DFT results

Compound, System, Functional, Remark, Shortest nonbonded distance from H of the adsorbed species to Hf of the substrate surface [Å], Largest change in Ru-C bond length on adsorption [Å]
"(2,4-dimethylpentadienyl)(ethylcyclopentadienyl)ruthenium adsorbed on amorphous HfO2 with 6.7 OH per nm²", "coverage 0.84 per nm², intact", r2SCAN+rVV10, "one small patch, and a learned potential made the glass", 2.79, 0.026